Calculated properties

the reaction Mo((CH3)3CN)2(N(CH3)2)2(g) + 7/2 CH3OH(g) → Mo(s) + 4 HN(CH3)2(g) + 7/2 CO(g) + 4 CH4(g) by r²SCAN+rVV10//rev-vdW-DF2 (remark: this method missed its lab check, putting depositions too far uphill) => electronic reaction energy ΔEr 2.72 eV, reaction free energy at 200 °C with each gas at 1 bar -2.63 eV, reaction free energy at 300 °C with each gas at 1 bar -3.63 eV, reaction free energy at 400 °C with each gas at 1 bar -4.62 eV
reaction 2 MoOCl4(g) + 7 SiH2I2(g) → MoSi2(s) + MoO2Cl2(g) + 3/2 SiCl4(g) + 7/2 SiI4(g) + 7 H2(g) by rev-vdW-DF2 (remark: this method missed its lab check, putting depositions too far uphill) => electronic reaction energy ΔEr -5.44 eV, reaction free energy at 200 °C with each gas at 1 bar -6.95 eV, reaction free energy at 300 °C with each gas at 1 bar -7.22 eV, reaction free energy at 400 °C with each gas at 1 bar -7.50 eV
the reaction Ir(C2H4)2(acac)(g) + 1/2 chd(g) → Ir(s) + Hacac(g) + 1/2 C6H6(g) + 2 C2H4(g), Hacac: acetylacetone (enol), acac: acetylacetonate, chd: 1,3-cyclohexadiene by rev-vdW-DF2 (remark: this method missed its lab check, putting depositions too far uphill) => electronic reaction energy ΔEr -0.60 eV, reaction free energy at 200 °C with each gas at 1 bar -2.27 eV, reaction free energy at 300 °C with each gas at 1 bar -2.59 eV, reaction free energy at 400 °C with each gas at 1 bar -2.90 eV
reaction Ni(dmap)2(g) + 4 SiH2I2(g) → NiSi2(s) + 2 CH3N(CH3)CH2C(CH3)O(g) + 2 SiI4(g) + 5 H2(g), dmap: 1-dimethylamino-2-propoxide by RPBE//rev-vdW-DF2 (remark: this method missed its lab check, putting depositions too far uphill) => electronic reaction energy ΔEr -0.53 eV, reaction free energy at 200 °C with each gas at 1 bar -3.48 eV, reaction free energy at 300 °C with each gas at 1 bar -4.00 eV, reaction free energy at 400 °C with each gas at 1 bar -4.53 eV
reaction Ru(CH2CHCHCH2)(CO)3(g) + 4 (CH3)2NNH2(g) → Ru(s) + 4 CH3NCH2(g) + 4 HCN(g) + 3 CO(g) + 7 H2(g) by rev-vdW-DF2 (remark: this method missed its lab check, putting depositions too far uphill) => electronic reaction energy ΔEr 9.70 eV, reaction free energy at 200 °C with each gas at 1 bar -1.37 eV, reaction free energy at 300 °C with each gas at 1 bar -3.23 eV, reaction free energy at 400 °C with each gas at 1 bar -5.10 eV
reaction Rh(C2H4)2Cp(g) + 5/4 chd(g) → Rh(s) + 25/12 C6H6(g) + 2 C2H4(g) + 5/4 H2(g), chd: 1,3-cyclohexadiene by rev-vdW-DF2 (remark: this method missed its lab check, putting depositions too far uphill) => electronic reaction energy ΔEr -0.62 eV, reaction free energy at 200 °C with each gas at 1 bar -2.91 eV, reaction free energy at 300 °C with each gas at 1 bar -3.32 eV, reaction free energy at 400 °C with each gas at 1 bar -3.72 eV
reaction 2 NiAl(s) + Al(C2H5)3(g) → Ni2Al3(s) + 9/4 C(s) + 15/4 CH4(g) by r²SCAN+rVV10//rev-vdW-DF2 (remark: this method missed its lab check, putting depositions too far uphill) => electronic reaction energy ΔEr -2.75 eV, reaction free energy at 200 °C with each gas at 1 bar -4.18 eV, reaction free energy at 300 °C with each gas at 1 bar -4.45 eV, reaction free energy at 400 °C with each gas at 1 bar -4.71 eV
WCl₅(g) + 9/4 Si₂H₆(g) → WSi₂(s) + 5/2 SiCl₂(g) + 27/4 H₂(g) by rev-vdW-DF2 (remark: this method missed its lab check, putting depositions too far uphill) => electronic reaction energy ΔEr -1.40 eV, reaction free energy at 200 °C with each gas at 1 bar -4.99 eV, reaction free energy at 300 °C with each gas at 1 bar -5.66 eV, reaction free energy at 400 °C with each gas at 1 bar -6.34 eV
net reaction Ti(CH₃)Cl₃(g) + 6SiHCl₃(g) = TiSi₂(s) + SiCl₃CH₃(g) + 3SiCl₄(g) + 6HCl(g) by rev-vdW-DF2 (remark: this method missed its lab check, putting depositions too far uphill) => electronic reaction energy ΔEr 3.52 eV, reaction free energy at 200 °C with each gas at 1 bar 2.09 eV, reaction free energy at 300 °C with each gas at 1 bar 1.81 eV, reaction free energy at 400 °C with each gas at 1 bar 1.52 eV
reaction Ni(PF3)4(g) + 1/2 Si2Cl6(g) + 3/2 H2(g) → NiSi(s) + 4 PF3(g) + 3 HCl(g) by r²SCAN+rVV10//rev-vdW-DF2 (remark: this method missed its lab check, putting depositions too far uphill) => electronic reaction energy ΔEr 3.96 eV, reaction free energy at 200 °C with each gas at 1 bar 0.73 eV, reaction free energy at 300 °C with each gas at 1 bar 0.11 eV, reaction free energy at 400 °C with each gas at 1 bar -0.49 eV
the reaction RuCl2(CO)3(g) + 8 Al(CH3)3(g) → RuAl6(s) + 2 AlCl(g) + 3 CO(g) + 24 CH3(g) by RPBE//rev-vdW-DF2 (remark: this method missed its lab check, putting depositions too far uphill) => electronic reaction energy ΔEr 40.59 eV, reaction free energy at 200 °C with each gas at 1 bar 25.67 eV, reaction free energy at 300 °C with each gas at 1 bar 23.02 eV, reaction free energy at 400 °C with each gas at 1 bar 20.42 eV
reaction Co(CO)3(NO)(g) + 2 SiH3CH3(g) → CoSi2(s) + HCN(g) + 4 CO(g) + 11/2 H2(g) by rev-vdW-DF2 (remark: this method missed its lab check, putting depositions too far uphill) => electronic reaction energy ΔEr 3.33 eV, reaction free energy at 200 °C with each gas at 1 bar -1.87 eV, reaction free energy at 300 °C with each gas at 1 bar -2.78 eV, reaction free energy at 400 °C with each gas at 1 bar -3.70 eV
reaction 2 NiCp2(g) + SiH4(g) → Ni2Si(s) + 4 CpH(g) by RPBE//rev-vdW-DF2 (remark: this method missed its lab check, putting depositions too far uphill) => electronic reaction energy ΔEr -3.46 eV, reaction free energy at 200 °C with each gas at 1 bar -3.96 eV, reaction free energy at 300 °C with each gas at 1 bar -4.11 eV, reaction free energy at 400 °C with each gas at 1 bar -4.25 eV